Computed values

The band of the O-H stretch of weakly hydrogen-bonded OH bonded to Si (the higher in wavenumber of 2 such; 2 modes per cell) at the reacting site after the step O-H* + HfCl4 → O-HfCl3* + HCl on Q³ α-cristobalite SiO2(101) surface (4.9 SiOH nm⁻²) (slab model with a cell area of 1.6 nm²) was studied in DFT (PBEsol) (remark: not checked against measurements; the product may have lower forms; rough, from few k-points), where its infrared intensity (per cell, summed over both in-plane directions) equals 650 km/mol.
A C substitutional on O neighboring an O-site vacancy (CO–VO) in ordered Hf0.5Zr0.5O2 (Pc) (polar orthorhombic phase, Hf and Zr in alternate (001) planes, charge +3, spin 1/2, on the O site with 1 Hf and 2 Zr at a mean 2.11 Å and the O site with 2 Hf and 1 Zr at a mean 2.11 Å, about C1 symmetry, nucleus: Hf with 5 O at 2.05 to 2.11 Å and 1 C at 2.19 Å, 2.19 Å from the atom with the most spin) was studied in hybrid DFT (HSE06) (remark: the isotropic part lacks core polarization), where its principal ¹⁷⁷Hf hyperfine value (smallest in size) equals 108 MHz, its principal ¹⁷⁷Hf hyperfine value (middle in size) equals 110 MHz and its principal ¹⁷⁷Hf hyperfine value (largest in size) equals 152 MHz.
Within hybrid DFT (HSE06), a Ta substitutional on Hf (TaHf) in monoclinic HfO2 is found to have a distance from the Ta atom to its nearest neighbour, O (charge +1) of 1.94 Å, a displacement of the Ta atom from the lattice site (charge +1) of 0.02 Å, a distance from the Ta atom to its nearest neighbour, O (charge 0) of 2.01 Å, a displacement of the Ta atom from the lattice site (charge 0) of 0.03 Å, a distance from the Ta atom to its nearest neighbour, O (charge -1) of 2.09 Å and a displacement of the Ta atom from the lattice site (charge -1) of 0.06 Å.
Within DFT (r2SCAN), NiAl (Pm-3m) (relaxed [111] tensile loading at a fixed hydrostatic pressure of 8 GPa, with the pressurized crystal as the stress and strain reference) is found to have a stiffness of the softest long-wavelength acoustic wave (at 12.5% tensile strain) of 21.8 GPa.
interstitial H in amorphous In-Ga-Zn oxide (In:Ga:Zn = 2:1:2) (charge -1, as a hydroxyl whose O is bonded to Zn at 1.94 Å, Ga at 2.14 Å, In at 2.25 Å, with the next O 1.61 Å from H) was studied in DFT (r2SCAN) (remark: a learned potential made the glass; this method's wavenumbers just missed their lab check), where its harmonic O-H stretch wavenumber equals 2975 cm-1, its O-H bond length equals 1.001 Å and its Bader charge of H equals 0.62 e.
Within DFT (r2SCAN), an extra Rh atom in hydrogenated amorphous silicon nitride (SiN:H) with 20% H (charge +3, mean over cells' lowest sites) (remark: this method missed its lab check; the glass is a bond-switching model; the guest binds to a flaw of the glass in some cells) is found to have a distance from Rh to its nearest atom of 1.72 Å.
the gas-phase ion-pair formation e⁻ + RuClBr3 → RuBr3⁺ + Cl⁻ + e⁻ was studied in r2SCAN-D4//ωB97X-D3(BJ) (remark: not checked against measurements; a ground state's spin is unsure), where its thermochemical threshold energy at 0 K equals 7.98 eV.
Within CCSD(T)//ωB97X-D3(BJ), the gas-phase dissociation CrOCl3 → CrOCl2 + Cl (remark: not checked against measurements; some of this molecule's thresholds have a large triples correction) is found to have a bond dissociation energy at 0 K of 2.35 eV.
Within r2SCAN+rVV10//rev-vdW-DF2, the reaction SiHN(C(CH3)(NCH3))(CH3)* → Me-amd* + SiH* on Rh(111) (Me-amd: N,N'-dimethylacetamidinate) (remark: not checked against measurements; the slab's lower magnetic state isn't used) is found to have a reaction energy (each species adsorbed separately) of -0.12 eV.
The reaction N-H* + MoCl5 → N-MoCl4* + HCl at a full inhibitor layer of trichloro(propyl)silane (bound by Si(nPr)Cl3 + H* → SiC3H7Cl2* + HCl; 2.6 per nm²) on amorphous Si3N4 with 4.3 NH2 and 4.3 NH per nm² (1.16 nm² cell) was studied in HSE06-D3(BJ)//r2SCAN+rVV10 (remark: not checked against measurements; its edge-sharing tetrahedra may be unusually reactive; one patch of a glass that a learned potential made; the slab has a lower form), where its reaction energy (from the separated reactants to the adsorbed products) equals 0.78 eV and its reaction energy (from the separated reactants to the separated products) equals 0.25 eV.
Within scalar-relativistic ωB97M-V, the Ru–Lu pair (neutral atoms, isolated) (lowest electronic state found, relative to the separated-atom limit) (remark: not checked against measurements) is found to have an interaction energy (1.4 Å apart) of 23.90 eV, an interaction energy (1.5 Å apart) of 12.55 eV, an interaction energy (1.6 Å apart) of 5.683 eV, an interaction energy (1.8 Å apart) of -0.462 eV and an interaction energy (2 Å apart) of -2.771 eV.
The substitutional-interstitial Si-N pair (Si on the Al site) in Al (Fm-3m) (108 atoms in the defect-free supercell) was studied in RPBE on rescaled r2SCAN geometries (remark: not checked against measurements; takes r2SCAN's k-mesh correction, which is too large for this functional; only an order of magnitude, with no vibrational entropy), where its log10 of the equilibrium pairing constant (the pairs' concentration over the product of the lone atoms', all per host atom, in dilute solution at 100 °C) equals 1.6 and its log10 of the equilibrium pairing constant (the pairs' concentration over the product of the lone atoms', all per host atom, in dilute solution at 400 °C) equals 1.4.
A Ga atom (bonded to 4 O; 3.71 Å from the defect) at interstitial H (charge +1; as a hydroxyl; nearest metals Ga at 2.4 Å, Zn at 2.5 Å, Zn at 2.8 Å, Zn at 2.9 Å and Zn at 2.9 Å) in amorphous 1:3:2 indium-gallium-zinc oxide was studied in HSE06 on r2SCAN geometries (remark: such values missed their lab check; a learned potential made the glass), where its quadrupole coupling C_Q of ⁷¹Ga equals -11.7 MHz.
Within PBEsol on rescaled r2SCAN geometries, a freestanding 1.7 nm thick membrane with (100) surface orientation, made of CuAl2 (I4/mcm) (17 atomic planes, both surfaces truncated at the Al plane 1.09 Å above the next Al plane) is found to have a density of states at the Fermi level of 0.337 states/(eV atom).
Within BEEF-vdW on rescaled rev-vdW-DF2 geometries, a substitutional Ga impurity at a lattice site 2.5 Å beneath the (111) surface of Mo (remark: the same calculation in rev-vdW-DF2 missed its lab check on pure metals) is found to have a substitution energy (Ga taken from gaseous GaH3 minus 3/2 H2, Mo returned to solid Mo) of -0.95 eV and a segregation energy (from the like site 5.2 Å deep, negative if this site is favored) of 0.07 eV.
one Nb atom filling a single Si vacancy 0.6 Å beneath the Co/Si-terminated (100) facet of CoSi was studied in rev-vdW-DF2 (remark: this method missed its lab check on pure metals; the clean slab may be magnetic), where its substitution energy (Nb taken from solid Nb, Si returned to solid Si) equals 0.84 eV.
InP (F-43m) (under (110)[001] shear, all other stress components relaxed) was studied in DFT (PBEsol) (remark: not checked against measurements), where its engineering shear strain at the peak stress equals 26.2 %.
Within r2SCAN+rVV10, wurtzite Al0.75Sc0.25N(0001) sandwiched between short-circuited Co(0001) electrodes (8 cation planes thick, ordered alloy with zigzag chains of the rarer cation, hcp Co strained to fit the film, abrupt single-domain model, at the interface that the polarization points toward) (remark: not checked against measurements; an electrode reconstructed) is found to have a distance from the film's outermost cations to the electrode's first plane of 2.41 Å, a buckling of the electrode's first plane of 0.29 Å, a Bader charge of the nearer half of the electrode of -4.56 e/nm², a mean magnetic moment in the electrode's first plane of 1.82 μB, a mean Bader charge of the film's outermost N of -2.25 e and a greatest height of the film's N beyond its outermost cations of -0.48 Å.
Within r2SCAN+rVV10, the reaction HfCp(NMe2)3 → C11H22HfN3* + H* (by C-H scission; HfCp(NMe2)3 = (cyclopentadienyl)tris(dimethylamido)hafnium) at a full inhibitor layer of N,N-dimethylaniline (bound by PhNMe2 → C8H10N* + ½ H2; 1.9 per nm²), less one molecule per cell, on bare Ru(0001) slab (1.57 nm² periodic slab model) is found to have a reacting C-H distance at the transition state of 1.47 Å, a reacting H-Ru distance at the transition state of 1.69 Å and a reacting C-Ru distance at the transition state of 2.08 Å.
Within RPBE//PBE0-D3(BJ), the gas-phase reaction Al(CH3)3 → Al(CH3)2 + CH3 (remark: not checked against measurements) is found to have a reaction enthalpy at 298 K of 306.6 kJ/mol.
Within RPBE on r2SCAN+rVV10 geometries, lone Li adatom on a suspended 1H-MoS2 sheet, one layer thick, strained 2% in biaxial tension, with two nearest S vacancies on opposite surfaces (remark: the same calculation in r2SCAN+rVV10 missed its lab check) is found to have a binding energy (at its deepest site, against the free atom, positive if bound) of 2.32 eV and an energy relative to an adatom on the pristine sheet (at its deepest site) of -0.61 eV.
Within PBEsol ΔSCF on r2SCAN+rVV10 geometries, an O atom (bonded to C; O-C 1.17 Å) of intact adsorbed CoCp(CO)2 on Ir(111)-(2×2) with 0.25 ML of O in fcc sites (adsorbed at a surface density of 0.98 × 10¹⁴ per cm²) (remark: its lab check passed, but had no case like this; partly dissociated, with a bond stretched by over 18%; at best metastable, as a reacted form is lower; a bond of the surface opens) is found to have a core-level O 1s binding energy (from the Fermi level, calibrated to one measured line) of 531.13 eV.
An O atom (bonded to 2 In and 2 Zn; 3.57 Å from the defect) at an O vacancy holding one H (charge +1; as H on metal; the missing O was bonded to 4 In; nearest metals In at 2.1 Å, In at 2.1 Å, In at 2.4 Å, In at 2.5 Å and In at 3.6 Å) in amorphous In-Zn oxide (In:Zn = 1:1) was studied in HSE06 on r2SCAN geometries (remark: such values missed their lab check; a learned potential made the glass; the sign means little, as η is near 1), where its quadrupole coupling C_Q of ¹⁷O equals 3.42 MHz.
Within hybrid DFT (HSE06), an O vacancy near an interface of the HfO2/SiO2/Si(001) stack (2.2 Å past interface 1, in the a-SiO2 film covering the top (001) face of Si, site's bonded neighbours: 2 Si) (remark: one site in one model; one charge is only metastable; not converged with the cell's size; this method missed its lab check; includes rebonding) is found to have a mass-weighted displacement ΔQ between the charge states (+2/0) of 10.6 amu^½ Å.